| crystal | symmetry | case | theory | remark | DOS near E_F (about ±0.2 eV) [states/eV per atom] |
|---|---|---|---|---|---|
| (10-10)-oriented GeTe surface | P63/mmc, #194 | t_film = 11.0 Å | DFT (PBEsol) | doubtful | 0.252 |